DFT results

1. Ge2SiC (space group R3m), (11-20) surface, 3.5 Å film: LDA calculated energy band gap 0.66 eV
2. PbTi3 (space group P63/mmc): GGA-PBE calculated energy band gap 0.00 eV
3. LaYO3 (space group P21/m), (010) surface, 5.6 Å film: HSE06@PBE calculated energy band gap 3.83 eV
4. MoCoNiSi3 (space group R3m): GGA-PBE calculated energy band gap 0.00 eV